DFT results

At the LAK ΔSCF on r2SCAN geometries level, a metal with a share of the trapped electrons at interstitial H (charge -1; with two electrons trapped on metals) in amorphous form of In₂O₃ (remark: not checked against measurements; a learned potential made the glass; without the cell's charged background, about 0.2 eV higher per unit of positive charge; most sites may ionize in a larger cell; some sites aren't minima in HSE06; most sites include a lasting rearrangement of the glass; most sites are probably less stable than at charge +1) shows an In 3d core-level shift (CLS) averaged over 29 In sites and referenced to the mean In binding energy in the defect-free film of -0.36 eV, an In 3d binding energy minus its mean value in the defect-free film (minimum over 29 In sites) of -0.84 eV, an In 3d core-level shift (CLS) from the mean In 3d BE of the defect-free film, maximum across the 29 sites that are In of 0.05 eV, a mean In 3d core-level binding-energy shift over the 4 sites bonded to 3 O (relative to the In mean in the defect-free film) of -0.42 eV, a mean In 3d core-level binding-energy shift over the 20 sites bonded to 4 O (relative to the In mean in the defect-free film) of -0.34 eV and a mean In 3d core-level binding-energy shift over the 5 sites bonded to 5 O (relative to the In mean in the defect-free film) of -0.40 eV.